Within r2SCAN meta-GGA, MoCuO4-III is found to have a hole effective mass at 24° from [101] of 2.2 m0, a hole effective mass at 10° from [11−1] of 5.8 m0 and a hole effective mass at 25° from [011] of 12 m0.
La3Pd2Ag4 (C2/m) was studied in r2SCAN meta-GGA, where its palladium electric field gradient (V_zz) equals -10.5 ×10²¹ V/m², its Pd quadrupolar asymmetry parameter η_Q equals 0.93, its Pd NQCC (absolute value) equals 168 MHz and its position of the highest-frequency peak in the palladium NQR spectrum equals 44.9 MHz.
ZnAu4Pd5 (P4/mmm, #123) was studied in r2SCAN meta-GGA, where its Bader volume averaged over Pd sites equals 15.4 Å^3, its Bader volume averaged over Au sites equals 17.4 Å^3 and its Bader volume averaged over Zn sites equals 10.6 Å^3.
Within r2SCAN meta-GGA, Ru2Sc3Y2 (C2/m, #12) is found to have a compression modulus of 74 GPa.
Within r2SCAN meta-GGA, Al2ZnAg (P4mm, #99) is found to have a CIELAB lightness of 91, an a* value of -2, a b* value of -2 and a CIELAB chroma C* of 2.
Within r2SCAN meta-GGA, Pt2Pd3Ni3 (Immm, #71) is found to have a formation energy of -0.01 eV atom⁻¹.
Pd7ScAs2 (I4/mmm, #139) was studied in r2SCAN meta-GGA, where its Bader partial charge averaged over Sc sites equals 1.69 e, its Bader partial charge averaged over Pd sites equals -0.28 e and its Bader partial charge averaged over As sites equals 0.13 e.
Within r2SCAN+rVV10, PdTl2Se2 (Pbam, #55) is found to have an interband part of Im ε(ω) at a photon energy of 3 eV of 12 and an interband part of Im ε(ω) at a photon energy of 5 eV of 7.3.
Rh7HfAs2 (I4/mmm, #139) was studied in r2SCAN meta-GGA, where its resistivity–mean free path product along the worst axis equals 27.0 ×10⁻¹⁶ Ω m².
OsCuBa2O6 (I4/mmm, #139) was studied in r2SCAN meta-GGA, where its bulk modulus B equals 119 GPa.
ScZrTaO6 (P42nm) was studied in r2SCAN shifted to the HSE06 gap, where its n(0) equals 2.09, its high-frequency dielectric constant equals 4.36, its 589 nm refractive index equals 2.14, its zero-frequency electronic birefringence Δn(0) equals 0.105, its birefringence at a wavelength of 589 nm equals 0.109 and its V_d equals 33.
Rh3Te2 (Ibam, #72) was studied in r2SCAN meta-GGA, where its Bader volume averaged over Rh sites equals 16.7 Å^3 and its Bader volume averaged over Te sites equals 20.7 Å^3.